First-principles data

With r2SCAN meta-GGA, we obtain for Ba₂NCl (R3̄m) a cell parameter a of 4.103 Å and a unit cell dimension c of 22.88 Å.
With r2SCAN meta-GGA, we obtain for Ti₃Pt₂Zn (Pmma) a cell parameter a of 13.64 Å, a unit-cell edge length b of 2.817 Å and a unit cell dimension c of 4.794 Å.
With r2SCAN meta-GGA, we obtain for In_Zr in Zr₂Si (I4/mcm) (1 of 16 replaced) a cell parameter a of 6.638 Å, a unit cell dimension c of 5.290 Å, an average distance from the dopant site to its 15 nearest neighbors of 3.247 Å and a change in average atomic volume of 0.134 %.
Calculations on Ge_P in CsNaPH (P3m1) (16.7% Ge doping) with r2SCAN meta-GGA yield a cell parameter a of 5.135 Å, a unit cell dimension c of 4.964 Å and a change in average atomic volume of 2.824 %.